Calculated properties

Formula  Symmetry  Functional  Result
intermetallic NiCu  P63/mmc, no. 194  r2SCAN  V/N 10.9 Å3/atom
intermetallic YMg2Ag2  P-3m1, no. 164  r2SCAN  formation energy from the elements -0.16 eV atom⁻¹
Ca2SiSe4  Ama2, no. 40  r2SCAN+rVV10  electric field gradient (EFG) V_zz at silicon nuclei 0.54 ×10²¹ V/m²; (V_xx − V_yy)/V_zz at the Si site 0.93
potassium sodium iridium bromide (KNaIrBr6)  P312, no. 149  r2SCAN+rVV10  unscreened plasma frequency 0.80 eV; Fermi velocity v_F (rms) 1.26 ×10⁵ m/s; ρ·λ 101 ×10⁻¹⁶ Ω m²; minimum plasma energy ħω_p 0.65 eV; ω_p,max 1.03 eV; figure of merit ρλ along the optimal transport axis 64.0 ×10⁻¹⁶ Ω m²
GeSeS  Pmm2, no. 25  r2SCAN+rVV10  elastic stiffness constant C11 154 GPa; elastic stiffness constant C12 -4.0 GPa; elastic stiffness constant C13 8.6 GPa; elastic stiffness constant C22 128 GPa; elastic stiffness constant C23 10.1 GPa; elastic stiffness constant C33 26.6 GPa
intermetallic HfNb2Pd5Pt4  I4/mmm, no. 139  r2SCAN  average Bader volume per Hf atom 11.8 Å3; average Bader volume per Nb atom 12.4 Å3; average Bader volume per Pd atom 15.8 Å3; average Bader volume per Pt atom 17.9 Å3
manganese iron sulfide (MnFeS3)  P21/m, no. 11  r2SCAN  K/G 1.82; speed of longitudinal sound waves 4.93 km/s; v_t 2.78 km/s; Debye-averaged speed of sound 3.09 km/s; Debye temp. 357 K; κ_L,min 0.88 W/m-K
intermetallic Mg8Pt2Cu  C2/m, no. 12  r2SCAN  bare Drude plasma energy 6.07 eV; minimum Drude plasma frequency over polarization directions 5.47 eV; lowest plasmon energy 12.31 eV; plasmonic quality factor −ε_1/ε_2 at 633 nm 1.4; fraction of incident sunlight absorbed by an opaque specimen 22 %; visible light transmittance of a 10 nm film 29 %
C22H28MnN4O6  P-1, no. 2  HSE06  theoretical direct gap E_g^dir 3.79 eV
Sr2Ru3B5  C2  r2SCAN  mean interband ε″ (800–2500 nm) 17
CsTlSiSe2S  C2/m, no. 12  r2SCAN+rVV10  m_e* (DOS) 1.9 mₑ; N_C (300 K) 6.7e+19 per cm³; E_CB2 − E_CB1 0.39 eV; hole effective mass 1.6 mₑ; hole DOS effective mass 3.3 mₑ; effective density of states in the valence band at 300 K 1.5e+20 per cm³
manganese iron tantalum oxide (Mn2FeTaO6)  R3, no. 146  r2SCAN+U shifted to the HSE06 gap  long-wavelength index of refraction 2.22; high-frequency dielectric constant ε_∞ 4.92; real part of the complex refractive index at 589 nm 2.35; zero-frequency electronic birefringence Δn(0) 0.067; birefringence at 589 nm 0.084; Abbe number 8.2
copper zinc tungsten oxide (Cu3ZnW4O16)  P1, no. 1  r2SCAN  abs(m_spin) on Cu (SOC) 0.68 μB
vanadium gallium carbide (V4GaC3)  P63/mmc, no. 194  r2SCAN  bare Drude plasma energy 2.58 eV; minimum Drude plasma frequency over polarization directions 1.45 eV; lowest plasmon energy 13.21 eV; fraction of incident sunlight absorbed by an opaque specimen 42 %; visible light transmittance of a 10 nm film 21 %; bandwidth of hyperbolic dispersion 0.00 eV
chromium niobate (CrNbO4)  C2/m, no. 12  r2SCAN+U  number of electrons in occupied 3d states per Cr atom 4.0; occupied Cr 3d band center relative to the valence band maximum -2.22 eV; number of electrons in occupied 4d states per Nb atom 2.6; occupied Nb 4d band center relative to the valence band maximum -4.17 eV; number of electrons in occupied 2p states per O atom 4.9; occupied O 2p band center relative to the valence band maximum -3.26 eV
intermetallic Fe5Pt6Zn  C2/m, no. 12  r2SCAN  unscreened plasma frequency 5.29 eV; Fermi velocity v_F (rms) 6.16 ×10⁵ m/s; ρ·λ 14.3 ×10⁻¹⁶ Ω m²; minimum plasma energy ħω_p 4.92 eV; ω_p,max 5.48 eV; figure of merit ρλ along the optimal transport axis 12.4 ×10⁻¹⁶ Ω m²
scandium manganese carbide (Sc2Mn2C3)  C2/m, no. 12  r2SCAN  V/N 11.7 Å3/atom
CeYH2Cl4  P-6m2, no. 187  r2SCAN+rVV10  d_NN(Ce–H) 2.22 Å; d_NN(Y–H) 2.22 Å; d_NN(Y–Cl) 2.81 Å; d_NN(Ce–Cl) 2.87 Å
aluminum tungsten oxide (AlWO4)  C2/m, no. 12  r2SCAN+U shifted to the HSE06 gap  refractive index at 589 nm in a direction 42° from the a axis 2.20; principal refractive index at 589 nm (axis inclined 45° to c) 2.41; real part of the refractive index for E ∥ b at 589 nm 2.82
Mn3V(PO4)6  R3  r2SCAN+U  average Bader volume per Mn atom 6.5 Å3; average Bader volume per V atom 6.0 Å3; average Bader volume per P atom 2.8 Å3; average Bader volume per O atom 14.8 Å3
AgPS4  P-1, no. 2  r2SCAN+rVV10  effective mass m_n* for electrons 18° away from [1−1−1] 0.37 mₑ; effective mass m_n* for electrons 12° away from [1−11] 1.0 mₑ; m_e* along [110] 6.7 mₑ
barium magnesium disilicate (Ba2MgSi2O7)  C2/c, no. 15  r2SCAN  electron band mass 0.48 mₑ
intermetallic Ra4Au  Pm-3m, no. 221  r2SCAN  reflectance at 450 nm 64 %; reflectance at 550 nm 63 %; reflectance at 633 nm 59 %; reflectance at 650 nm 59 %
UI2Br2  C2/c, no. 15  r2SCAN+rVV10  effective mass m_n* for electrons 13° away from [10−1] 2.5 mₑ; electron effective mass along the b axis 7.5 mₑ; effective mass m_n* for electrons 21° away from [101] 14 mₑ